Simulation summary

compound; case; theory; remark; E_m of the substitutional S–Rh vacancy pair along [-101] [eV]; E_m of the substitutional S–Rh vacancy pair along [1-21] [eV]
S diffusion along the coincidence interface of Rh(111) with N-terminated WC-type TaN(0001); matched at 16:13 surface cells, rotated by 13.9°, TaN strained by 1.5% and 1.5%; r²SCAN; "this method missed its lab check; an idealized interface"; 1.51; 1.51